Simulation summary

With HSE06, we obtain for the aluminum–aluminum complex (Al_Hf–Al_Hf) in m-HfO2 (total magnetization (μB): 1 for q = -1, 0 for q = -2, metastable minimum for q = -1) (remark: one charge is never the lowest (negative U); from an extrapolated curve; such values missed their lab check) a reorganisation energy λ for q = -1, starting at the q = -2 equilibrium geometry of 1.14 eV and a Huang-Rhys parameter for charge state -1, from the relaxed geometry of charge state -2 of 30.